We ran LDA on wurtzite GaN doped with 33.3% In on the cation sites (no applied stress, one SQS realization with cell contents Ga$_{32}$In$_{16}$N$_{48}$) (remark: not checked against measurements) and found that its lattice constant a is 3.268 Å and its lattice constant c is 5.313 Å.